Computed values

* monoclinic ZnC2PH6Cl in P21/c, no. 14: r2SCAN+rVV10 ΔEf -0.38 eV/atom
* tetragonal GeMgRu in P4/nmm, no. 129: DFT-r2SCAN ΔEf -0.37 eV/atom
* cubic BiIrY in F-43m, no. 216: DFT-r2SCAN theoretical density 11.02 g/cc, energy relative to competing phases 99 meV/atom, energy of cohesion 5.23 eV/atom, Fermi-level density of states 0.85 per eV per atom
* rocksalt magnesium monosulfide in Fm-3m, no. 225: r2SCAN+rVV10 electron DOS mass 0.77 mₑ, lightest principal electron mass 0.36 mₑ, electron effective mass in the heaviest direction 0.36 mₑ, energy separation to the next conduction band at the CBM 1.39 eV, hole density-of-states effective mass 3.57 mₑ, smallest principal effective mass of holes 1.00 mₑ